Simulation summary

DFT-PBEsol run on ordered W0.5Mo0.5N (space group Pmm2), bismuth incorporated on the tungsten sublattice, 1 in 8 finished: lattice constant a = 2.883 Å, lattice constant b = 2.920 Å, lattice constant c = 4.968 Å, mean distance from the doped site to its 6 nearest neighbours = 2.415 Å, change in volume per atom = 4.341 %
DFT-PBE run on wurtzite MgTe, neutral missing magnesium atom, under -0.5% of biaxial strain in the (0001) plane, 36-atom cell finished: mean outward shift of the defect site's first shell of neighbours = -0.085 Å, largest shift of a host atom = 0.132 Å
PET-MAD-S 1.6 (machine-learned potential) run on Cd3S2Se (space group P3m1), (11-20) surface, 8.5 Å film finished: surface energy = 0.40 J/m2
revTPSS run on tarbuttite (HZn2PO5) (remark: doubtful: it includes the strain energy of another functional's geometry) finished: energy of formation = -1.68 eV/atom
PET-OMat-S (machine-learned potential) run on Hf5C2N3 (space group C2/m) finished: bulk modulus = 246 GPa
DFT (LDA) run on TiS2 (space group P-3m1) finished: mean Fermi velocity = 3.561 10⁵ m/s
r²SCAN+rVV10+SOC run on PtRu2GaAl2 (space group Cmmm), (100) slab, 4.2 Å film (remark: doubtful) finished: density of states at the Fermi level = 0.868 states/eV per atom
DFT-PBE run on ordered MgGe0.5Si0.5O3 (space group R3), gallium incorporated on the germanium sublattice, 1 in 4 finished: net spin moment of the cell = 1 μB, largest spin moment on one atom = 0.105 μB